Computed values

1. tetragonal BeOsSn (I4mm): N12 computed VBM–CBM gap 0.0 eV